Computed values

a free-standing ZrO2 slab (parent phase: tetragonal P42/nmc, orientation: (001), cation layers: 2) (indexed with a = 3.6 Å, b = 3.6 Å, c = 5.2 Å, 2 × (O → 2 F) per 26 Å² surface cell on each side) was studied in r²SCAN+rVV10 (remark: not checked against measurements; the film left that phase as it relaxed, and what it became depends on the search), where its layer-resolved ECoN averaged over both slab faces, cation layer 1 from the surface equals 6.9.
Within r²SCAN+rVV10, a free-standing Hf0.5Zr0.5O2 slab (parent phase: tetragonal P42/nmc, orientation: (001), cation layers: 7) (indices in the a, b, c = 3.6, 3.6, 5.2 Å setting, Hf/Zr alternating plane by plane, adsorbate-free) (remark: not checked against measurements) is found to have a layer-resolved ECoN averaged over both slab faces, cation layer 1 from the surface of 4.7, a layer-resolved ECoN averaged over both slab faces, cation layer 2 from the surface of 5.8, a layer-resolved ECoN averaged over both slab faces, cation layer 3 from the surface of 6.3 and a layer-resolved ECoN averaged over both slab faces, cation layer 4 from the surface of 6.5.
Within r²SCAN+rVV10, a free-standing HfO2 slab (parent phase: tetragonal P42/nmc, orientation: (112), cation layers: 8) (hkl in the 3.6 × 3.6 × 5.2 Å cell setting, 5 H2O/36 Å² adsorbed on each face) (remark: not checked against measurements; the film left that phase as it relaxed, and what it became depends on the search) is found to have a layer-resolved ECoN averaged over both slab faces, cation layer 1 from the surface of 6.8, a layer-resolved ECoN averaged over both slab faces, cation layer 2 from the surface of 6.6, a layer-resolved ECoN averaged over both slab faces, cation layer 3 from the surface of 6.8 and a layer-resolved ECoN averaged over both slab faces, cation layer 4 from the surface of 6.8.
Within r²SCAN+rVV10, a freestanding (0001)-oriented film of wurtzite ZnO (P63mc, 2 cation layers thick) (bare, faces named by its polarization as cut) (remark: not checked against measurements; the film left that phase as it relaxed, and what it became depends on the search) is found to have an effective coordination number (ECN) in cation layer 1, counting from the positively polarised face of 3.1 and an effective coordination number (ECN) in cation layer 2, counting from the positively polarised face of 3.1.
Within r²SCAN+rVV10, a free-standing (001) film of 6 cation layers cut from brookite (Pbca) TiO2 (indexed on a 9.2 × 5.4 × 5.1 Å cell, with 2 NH3 taken up on each face per 50 Å² cell) (remark: not checked against measurements) is found to have a layer-resolved ECoN averaged over both slab faces, cation layer 1 from the surface of 4.8, a layer-resolved ECoN averaged over both slab faces, cation layer 2 from the surface of 5.7 and a layer-resolved ECoN averaged over both slab faces, cation layer 3 from the surface of 5.7.